Computed values

Al3ZrSc12 in P-6m2 | DFT-r2SCAN | density 3.28 g/cm3 | ΔE vs. competing phases 45 meV per atom | cohesive energy 4.23 eV per atom | DOS(EF) 0.96 per eV per atom
K4Ge2Si3O12 in R-3c | DFT-r2SCAN | density 3.78 g/cm3 | ΔE vs. competing phases 135 meV per atom | cohesive energy 5.14 eV per atom
AgSc3 in Imma | DFT-r2SCAN | density 4.52 g/cm3 | ΔE vs. competing phases 16 meV per atom | DOS(EF) 0.35 per eV per atom
C4O2N10 in P21/c | r2SCAN+rVV10 | density 1.78 g/cm3 | ΔE vs. competing phases 589 meV per atom | cohesive energy 4.98 eV per atom